According to r2SCAN + T-matrix and Boltzmann transport, a vacancy on O's site in ZnInGaO4 in R3m (ordered model, (1 Zn + 3 In)-coordinated O site, charge +2, no free-carrier scattering, averaged over directions) (remark: this method missed its lab check on dopants that give free carriers; the defect's scattering is probably a little low; the real, disordered material conducts heat much less well; a lower structure may have been missed; this charge state may not be the stable one) has a phonon thermal conductivity at 300 K and a defect density of 1 × 10¹⁷ cm⁻³ of 24.8 W/m-K, a phonon heat conductivity for 1 × 10¹⁸ defects per cubic centimetre at 300 K of 24.7 W/m-K, a lattice thermal conductivity κ_l (300 K, 1e19 defects/cm³) of 24.0 W/m-K, a lattice thermal conductivity (LTC) with 1 × 10^20 defects/cm^3 at T = 300 K of 20.0 W/m-K and a phonon thermal conductivity at 300 K and a defect density of 1 × 10²¹ cm⁻³ of 11.4 W/m-K. According to r2SCAN + T-matrix and Boltzmann transport, Ta on the C site (Ta_C) in 3C-silicon carbide (+3 charge state, Ta relaxes to an interstitial-like position next to the vacated site, phonon scattering by free carriers not included) (remark: this method missed its lab check on dopants that give free carriers; the defect's scattering is probably a little low; may not be converged in the phonon mesh; rough, as it's largely extrapolated to long waves) has a phonon thermal conductivity at 300 K and a defect density of 1 × 10²¹ cm⁻³ of 34.0 W/m-K. At the r2SCAN + T-matrix and Boltzmann transport level, Ni on C's site in C in Fd-3m (charge -1, 3 unpaired electrons, no free-carrier scattering) (remark: this method missed its lab check on dopants that give free carriers; leaves out scattering by the defect's spin or reorientation) shows a phonon thermal conductivity at 300 K and a defect density of 1 × 10¹⁷ cm⁻³ of 2320 W/m-K, a phonon heat conductivity for 1 × 10¹⁸ defects per cubic centimetre at 300 K of 2170 W/m-K, a lattice thermal conductivity κ_l (300 K, 1e19 defects/cm³) of 1560 W/m-K and a lattice thermal conductivity (LTC) with 1 × 10^20 defects/cm^3 at T = 300 K of 607 W/m-K. According to r2SCAN + T-matrix and Boltzmann transport, an As interstitial (As_i) in corundum (alumina) (direction-averaged, q = +3, n_def = 1e20 cm⁻³, carrier-phonon scattering not included) (remark: this method missed its lab check on dopants that give free carriers; the defect's scattering is probably a little low) has a κ_L (300 K, massless defect, IFC perturbation only) of 28.3 W/m-K. At the r2SCAN + T-matrix and Boltzmann transport level, interstitial W in diamond cubic Si in Fd-3m (neutral, 1e20 defects/cm³) (remark: this method missed its lab check) shows a κ_L (300 K, massless defect, IFC perturbation only) of 102 W/m-K. At the HSE06 (partly with r2SCAN force constants) + T-matrix and Boltzmann transport level, Au on the Al site (Au_Al) in aluminum nitride (q = -2, defect density 1×10²⁰ cm⁻³, without phonon-carrier scattering) (remark: the same calculation in r2SCAN missed its lab check on dopants that give free carriers; the defect's scattering is probably a little low; may not be converged in the phonon mesh; from a small supercell, whose images affect the defect strongly) shows a κ_lat perpendicular to c at 300 K of 118 W/m-K and a lattice thermal conductivity along the c axis at 300 K of 114 W/m-K.